Computed values

Q: What does PET-OMat-S (machine-learned potential) give for GaAlP2 (space group P-4m2) (+1.5% uniaxial strain along [100])?
A: The direction-averaged lattice contribution to the thermal conductivity at 300 K is 44.01 W/m-K, the lattice thermal conductivity κ⊥ (normal to c) at 300 K is 48.83 W/m-K, the lattice thermal conductivity parallel to c (300 K) is 34.36 W/m-K and the isotopically pure lattice thermal conductivity κ_pure at 300 K, averaged over x, y and z is 45.19 W/m-K.

As measured, unstrained ZnS (phase not stated) has a thermal conductivity of 0.27 W/(cm K) (300 K, pulse method). As measured, unstrained ZnS (wurtzite, P63mc) has a thermal conductivity of 27 W/(m K) (in the basal plane). As measured, unstrained ZnS (zincblende, F-43m) has a thermal conductivity of 26.4 W/(m K) (273 K, natural mineral).
Q: What does r2SCAN give for 4H-ZnS (+0.8% uniaxial strain along [0001])?
A: The direction-averaged lattice contribution to the thermal conductivity at 300 K is 29.73 W/m-K, the lattice thermal conductivity κ⊥ (normal to c) at 300 K is 30.11 W/m-K, the lattice thermal conductivity parallel to c (300 K) is 28.96 W/m-K and the isotopically pure lattice thermal conductivity κ_pure at 300 K, averaged over x, y and z is 32.53 W/m-K.

Q: What does PBEsol give for 2H-YCuO2 (space group P63/mmc)?
A: The direction-averaged lattice contribution to the thermal conductivity at 300 K is 16.68 W/m-K, the lattice thermal conductivity κ⊥ (normal to c) at 300 K is 15.34 W/m-K, the lattice thermal conductivity parallel to c (300 K) is 19.36 W/m-K and the isotopically pure lattice thermal conductivity κ_pure at 300 K, averaged over x, y and z is 16.92 W/m-K.

Task: estimate the PET-OMat-S (machine-learned potential) result for MgZn5S6 (space group P3m1).
Answer: direction-averaged lattice contribution to the thermal conductivity at 300 K 17.43 W/m-K, lattice thermal conductivity κ⊥ (normal to c) at 300 K 18.61 W/m-K, lattice thermal conductivity parallel to c (300 K) 15.08 W/m-K and isotopically pure lattice thermal conductivity κ_pure at 300 K, averaged over x, y and z 18.18 W/m-K

Q: What does PET-OMat-S (machine-learned potential) give for AlB3N4 (space group P-43m)?
A: The direction-averaged lattice contribution to the thermal conductivity at 300 K is 109.4 W/m-K and the isotopically pure lattice thermal conductivity κ_pure at 300 K, averaged over x, y and z is 115.5 W/m-K.

Q: What does PET-OMAD-S (machine-learned potential) give for Cd2MgTe3 (space group Imm2)?
A: The direction-averaged lattice contribution to the thermal conductivity at 300 K is 4.693 W/m-K and the isotopically pure lattice thermal conductivity κ_pure at 300 K, averaged over x, y and z is 4.776 W/m-K.

Task: estimate the PET-OMat-S+D3(BJ) (machine-learned potential) result for InAl4N5 (space group R-3m) (+1.6% biaxial strain in the (0001) plane).
Answer: direction-averaged lattice contribution to the thermal conductivity at 300 K 12.14 W/m-K, lattice thermal conductivity κ⊥ (normal to c) at 300 K 14.02 W/m-K, lattice thermal conductivity parallel to c (300 K) 8.382 W/m-K and isotopically pure lattice thermal conductivity κ_pure at 300 K, averaged over x, y and z 12.15 W/m-K

Task: estimate the PET-MAD-S 1.6 (machine-learned potential) result for Mg4ZnO5 (space group I4/m) (+1.5% biaxial strain in the (100) plane).
Answer: direction-averaged lattice contribution to the thermal conductivity at 300 K 12.23 W/m-K, lattice thermal conductivity κ⊥ (normal to c) at 300 K 11.80 W/m-K, lattice thermal conductivity parallel to c (300 K) 13.11 W/m-K and isotopically pure lattice thermal conductivity κ_pure at 300 K, averaged over x, y and z 12.52 W/m-K

Q: What does PET-OMat-S+D3(BJ) (machine-learned potential) give for 1T-HfS2 (space group P-3m1) (at 1 GPa)?
A: The direction-averaged lattice contribution to the thermal conductivity at 300 K is 12.18 W/m-K, the lattice thermal conductivity κ⊥ (normal to c) at 300 K is 16.15 W/m-K, the lattice thermal conductivity parallel to c (300 K) is 4.249 W/m-K and the isotopically pure lattice thermal conductivity κ_pure at 300 K, averaged over x, y and z is 12.28 W/m-K.

Q: What does PBEsol give for ScGaAlN3 (space group Imm2) (remark: doubtful)?
A: The direction-averaged lattice contribution to the thermal conductivity at 300 K is 7.483 W/m-K and the isotopically pure lattice thermal conductivity κ_pure at 300 K, averaged over x, y and z is 7.497 W/m-K.

Task: estimate the PET-OMAD-S (machine-learned potential) result for GeSi5 (space group Imm2) (at 6 GPa).
Answer: direction-averaged lattice contribution to the thermal conductivity at 300 K 41.76 W/m-K and isotopically pure lattice thermal conductivity κ_pure at 300 K, averaged over x, y and z 44.85 W/m-K

Q: What does PET-OMAD-S (machine-learned potential) give for In8As5Sb3 (space group R3m) (remark: metallic, and in good metals electrons carry most of the heat; the lattice part leaves out scattering by electrons, so may be too high)?
A: The direction-averaged lattice contribution to the thermal conductivity at 300 K is 6.567 W/m-K, the lattice thermal conductivity κ⊥ (normal to c) at 300 K is 7.097 W/m-K, the lattice thermal conductivity parallel to c (300 K) is 5.506 W/m-K and the isotopically pure lattice thermal conductivity κ_pure at 300 K, averaged over x, y and z is 6.581 W/m-K.